DFT results

NaTlIn2I8 (I-4m2)
functional: r2SCAN+rVV10
average Bader volume of Na: 11.7 Å³
average Bader volume of Tl: 31.3 Å³
average Bader volume of In: 21.8 Å³
average Bader volume of I: 54.4 Å³

Y8As3PTe3 (R-3m)
functional: r2SCAN+rVV10
average Bader volume of Y: 19.1 Å³
average Bader volume of As: 35.0 Å³
average Bader volume of P: 31.7 Å³
average Bader volume of Te: 41.1 Å³